Calculated properties

| formula | functional | remark | result |
|---|---|---|---|
| titanium diboride contact on c-BN(110) | r²SCAN with HSE06 band edges | this method failed its lab check | E_c − E_F at the interface 3.17 eV; E_F − E_v at the interface 2.61 eV |
| gold(001)/bismuth oxide (010) (bismite type) interface | r²SCAN+rVV10 with HSE06 band edges | - | E_c − E_F at the interface 1.68 eV |